Calculated properties

* one helium atom on suspended monolayer 1H-MoSe$_{2}$ with a single top-side selenium vacancy: transition-state theory on r²SCAN+rVV10 (remark: not checked against measurements; rough, by a factor of ten or more; no tunnelling) base-10 logarithm of the membrane-crossing rate per opening in s⁻¹ from the gas phase at 1 bar and 25 °C -71.7, log₁₀ of the preexponential factor A in s⁻¹ for crossing the membrane, per opening, from gas at 25 °C and 1 bar 5.8, base-10 logarithm of the membrane-crossing rate per opening in s⁻¹ from the gas phase at 1 bar and 400 °C -28.0, log₁₀ of the preexponential factor A in s⁻¹ for crossing the membrane, per opening, from gas at 400 °C and 1 bar 6.3
* single N atom with free-standing graphene containing a 21.8° tilt boundary of 5- and 7-membered rings: transition-state theory on rev-vdW-DF2 on r²SCAN+rVV10 geometries (remark: not checked against measurements; bonds of the sheet break open; only between two bound sites, not for getting free; leaving the opening costs more; rough, by a factor of ten or more; no tunnelling) log_10[k(25 °C)/s⁻¹] for crossing the sheet-penetration barrier from the site where it lands -5.5, log_10[k(400 °C)/s⁻¹] for crossing the sheet-penetration barrier from the site where it lands 4.8
* one argon atom on suspended monolayer 1H-WSe$_{2}$ with a single top-side selenium vacancy: transition-state theory on rev-vdW-DF2 on r²SCAN+rVV10 geometries (remark: not checked against measurements; bonds of the sheet break open; new bonds form within the sheet; rough, by a factor of ten or more; no tunnelling) base-10 logarithm of the membrane-crossing rate per opening in s⁻¹ from the gas phase at 1 bar and 25 °C -140.9, base-10 logarithm of the membrane-crossing rate per opening in s⁻¹ from the gas phase at 1 bar and 400 °C -59.1
* one N$_{2}$ molecule on defect-free suspended single-layer InSe: transition-state theory on rev-vdW-DF2 on r²SCAN+rVV10 geometries (remark: not checked against measurements; bonds of the sheet break open; rough, by a factor of ten or more; no tunnelling) base-10 logarithm of the membrane-crossing rate per opening in s⁻¹ from the gas phase at 1 bar and 25 °C -50.0, base-10 logarithm of the membrane-crossing rate per opening in s⁻¹ from the gas phase at 1 bar and 400 °C -19.0
* one F atom on free-standing monolayer h-BN with a four-atom hole (one N and its three neighbours): transition-state theory on HSE06-D3(BJ) on r²SCAN+rVV10 geometries (remark: not checked against measurements; bonds of the sheet break open; a lower site may be missing; only between two bound sites, not for getting free; leaving the opening costs more; rough, by a factor of ten or more; no tunnelling) log_10[k(25 °C)/s⁻¹] for crossing the sheet-penetration barrier from the site where it lands 1.3, log_10[k(400 °C)/s⁻¹] for crossing the sheet-penetration barrier from the site where it lands 7.6
* one S atom on free-standing monolayer h-BN with a six-atom pore (one ring) whose 6 edge atoms are each terminated by one H: transition-state theory on RPBE-D3(0) on r²SCAN+rVV10 geometries (remark: not checked against measurements; bonds of the sheet break open; the atom probably desorbs more easily than it passes; rough, by a factor of ten or more; no tunnelling) log_10[k(25 °C)/s⁻¹] for crossing the sheet-penetration barrier from the site where it lands -17.8, log_10[k(400 °C)/s⁻¹] for crossing the sheet-penetration barrier from the site where it lands -1.0